DFT results

1. SiHCl₃* → SiCl₃* + H* on Si-terminated tetragonal WSi₂(112) with 14.5 preadsorbed Si atoms/nm², 1.24 nm² of surface per periodic cell: harmonic transition-state theory on optB88-vdW//rev-vdW-DF2 (remark: the same calculation in rev-vdW-DF2 missed its lab check on clean surfaces' barriers; the search may have missed a lower arrangement of the layer) log10 of the reactive sticking coefficient at 300 °C -3.3